| Crystal | Case | Functional | Remark | ΔEf (charge +2) [eV] | ΔEf (charge 0) [eV] |
|---|---|---|---|---|---|
| O vacancy binding two H atoms in amorphous In-Ga-Zn-O (In:Ga:Zn = 3:1:2) | site mean, EF set to the CBM, μ values = ½E(O2) and ½E(H2) | HSE | a learned potential made the glass; not checked against measurements | 2.08 | 3.85 |